Calculated properties

compound	symmetry	system	functional	surface formation energy [J m⁻²]
ordered BeSe0.5S0.5	I-42d, #122	(102) surface	r2SCAN	0.62
Sc3PbBiTe	P63mc	(10-12) surface	r2SCAN+rVV10	1.06